Simulation summary

SrPtSeO6 (P312)
functional: r2SCAN
remark: doubtful
hole mass (harmonic mean over directions): 4.100 m_e

Sr2RuGaO6 (Fm-3m)
functional: HSE06
remark: not the ground state
hole mass (harmonic mean over directions): 1.801 m_e
largest spin moment on one atom: 1.806 μB

Sc2TeSeH2 (P-6m2)
functional: TASK
hole mass (harmonic mean over directions): 0.174 m_e

MgTl2SiTe4 (I-42m)
functional: PBEsol
hole mass (harmonic mean over directions): 0.372 m_e
shear modulus (Hill average): 12.66 GPa
Young's modulus (Hill average): 32.79 GPa
elastic constant C11: 38.22 GPa
elastic constant C12: 18.63 GPa

Al5As2Sb3 (I-4m2)
functional: r2SCAN
hole mass (harmonic mean over directions): 0.222 m_e

Ga3AlBAs5 (Imm2)
functional: TASK
hole mass (harmonic mean over directions): 0.192 m_e

MgLi2SnSe3Te (Cm)
functional: r²SCAN+SOC
remark: doubtful
hole mass (harmonic mean over directions): 0.531 m_e

Zn6SeTe5 (P-4m2)
functional: TASK
hole mass (harmonic mean over directions): 0.296 m_e

Pb3ZnS4 (P4/mmm)
functional: TASK
hole mass (harmonic mean over directions): 0.198 m_e

Mg3HgSe4 (P-43m)
functional: r2SCAN
hole mass (harmonic mean over directions): 0.427 m_e
shear modulus (Hill average): 16.66 GPa
Young's modulus (Hill average): 45.00 GPa
elastic constant C11: 62.65 GPa
elastic constant C12: 43.82 GPa

MgCdSSe (P63mc)
functional: AM05
hole mass (harmonic mean over directions): 0.366 m_e

Mg3SnSe4 (I-42m)
functional: r2SCAN
hole mass (harmonic mean over directions): 0.744 m_e

Ca3SSe2 (P-3m1)
functional: r2SCAN
hole mass (harmonic mean over directions): 0.482 m_e

HfNF (R-3m)
functional: BLYP
hole mass (harmonic mean over directions): 1.439 m_e

MgZn3Se2Te2 (Pm)
functional: PBEsol
hole mass (harmonic mean over directions): 0.222 m_e
shear modulus (Hill average): 21.67 GPa
Young's modulus (Hill average): 57.04 GPa
Poisson's ratio (Hill average): 0.316
longitudinal speed of sound in a polycrystal: 4.000 km/s

Ac2AlInTe4 (Pm)
functional: PBEsol
hole mass (harmonic mean over directions): 0.265 m_e
shear modulus (Hill average): 27.63 GPa
Young's modulus (Hill average): 69.58 GPa
highest zone-centre vibration of the computed cell: 266.2 cm⁻¹
energy of mixing from AcAlTe2 and AcInTe2 in the P21/m structure: 8.704 meV/atom
Poisson's ratio (Hill average): 0.259

Ga4AlN5 (I-4)
functional: PBEsol
hole mass (harmonic mean over directions): 0.428 m_e
shear modulus (Hill average): 107.9 GPa
Young's modulus (Hill average): 272.4 GPa
elastic constant C11: 307.5 GPa
elastic constant C12: 115.6 GPa

NaAgPo (P4/nmm)
functional: HSE06
remark: doubtful: the gap is so narrow that the bands may be inverted
hole mass (harmonic mean over directions): 0.081 m_e

La2LuAlO6 (P21/c)
functional: PBEsol
hole mass (harmonic mean over directions): 1.395 m_e
shear modulus (Hill average): 80.73 GPa
Young's modulus (Hill average): 209.0 GPa
Poisson's ratio (Hill average): 0.295
longitudinal speed of sound in a polycrystal: 6.047 km/s

PbHgS2 (P3m1)
functional: rev-vdW-DF2
hole mass (harmonic mean over directions): 0.802 m_e

Ba2Al3GaO8 (P1)
functional: HSE06
remark: doubtful
hole mass (harmonic mean over directions): 3.113 m_e

Li3PTe4 (P-43m)
functional: r2SCAN
hole mass (harmonic mean over directions): 1.413 m_e

La2GeCN4F2 (C2/m)
functional: EV93
hole mass (harmonic mean over directions): 0.875 m_e

CsScTe2 (C2/c)
functional: LDA
hole mass (harmonic mean over directions): 0.965 m_e

Y2SnMoO8 (I-4)
functional: PBEsol
remark: doubtful
hole mass (harmonic mean over directions): 2.504 m_e

Sn2Se3S (C2)
functional: r2SCAN
hole mass (harmonic mean over directions): 0.552 m_e
highest zone-centre vibration of the computed cell: 332.8 cm⁻¹
energy of mixing from SnSe2 and SnS2 in the I-42d structure: 1.675 meV/atom

AgGaSTe (I212121)
functional: PBEsol
remark: doubtful
hole mass (harmonic mean over directions): 0.169 m_e

bismuth orthoniobate (Cmc21)
functional: PBEsol
hole mass (harmonic mean over directions): 1.458 m_e

Rb2PdAsP (P21/m)
functional: r2SCAN
remark: doubtful
hole mass (harmonic mean over directions): 0.767 m_e

BaCa3ZnTe5 (Cm)
functional: PBEsol
hole mass (harmonic mean over directions): 0.359 m_e

CaYPS (R3m)
functional: HLE16
hole mass (harmonic mean over directions): 0.620 m_e

RbNaCu2Se2 (P-3m1)
functional: r2SCAN
hole mass (harmonic mean over directions): 0.200 m_e